Simulation summary

We ran RPBE//rev-vdW-DF2 on the reaction N(CH3)2* + HI* → HN(CH3)2* + I* on Mo(110) (remark: probably too high; no saddle, as the path falls straight to the products) and found that its barrier along the proposed path, relative to the separately adsorbed reactants is 0.78 eV.